Simulation summary

Formula, Symmetry, Case, Functional, Quadrupole coupling eQVzz/h of ⁶⁹Ga [MHz], Net spin on the atom (in its Voronoi cell) [electrons]
wurtzite GaN, P63mc, "Ca on Ga's site next to In on Ga's site, charge 0, spin 1/2, about C1 symmetry, nucleus: Ga with 4 N at 1.93 to 1.95 Å, 4.66 Å from the atom with the most spin", DD-PBE0 on HSE06 geometries, -5.43, 0.004